Simulation summary

ordered Mg$_{0.5}$Zn$_{0.5}$O [P4/mmm, tetragonal], (001) plane strained biaxially by -3%; vdW-DF-cx; strain energy 18.70 meV atom⁻¹; average of the two in-plane principal stresses (tension taken as positive) -10.97 GPa
MnFe$_3$ [P4/mmm, tetragonal]; PBEsol; magnetization M 1.80 μ_B/atom
ordered Sn$_{0.375}$Si$_{0.625}$ [P$\bar{4}$3m, cubic]; PET-OMat-S (machine-learned potential); lowest zone-center optical phonon frequency (negative if imaginary) 67.36 cm⁻¹
AlSc2N3 [P-3m1]; LAK (remark: without LO-TO splitting); highest-frequency Γ mode without LO–TO splitting 722 cm⁻¹
Na$_6$CS [P$\bar{6}$m2, hexagonal]; MACE-MPA-0 (machine-learned potential); bulk elastic modulus 20 GPa
Si7C [P-43m], -1.6% biaxial strain in the (111) plane; PET-OMat-S (machine-learned potential); strain energy 6.711 meV atom⁻¹; average of the two in-plane principal stresses (tension taken as positive) -3.871 GPa
PbReS$_2$Se$_2$ [P3m1, trigonal], at 3 GPa; PBEsol; near-Fermi-level density of states (DOS, window half-width ≈ 0.2 eV) 0.879 states/eV per atom
Hf$_2$ZrS$_6$ [C2/m, monoclinic]; PBEsol; harmonic mean of the directional hole effective masses 0.619 m_0
antiperovskite Sc$_3$AlC [Pm$\bar{3}$m, cubic]; PBE; V/N 18.3 Å3/atom
LaAu$_3$InAl [P2/m, monoclinic]; PBE; ⟨d⟩ from the In site to its 8 NNs 2.902 angstrom
NbNiGe$_2$Si$_2$ [C2, monoclinic]; PET-OMat-S (machine-learned potential); V/N 14.9 Å3/atom
TiMoN$_2$ [P$\bar{6}$m2, hexagonal], at 4 GPa; PET-OMAD-S (machine-learned potential); lowest zone-center optical phonon frequency (negative if imaginary) 211.9 cm⁻¹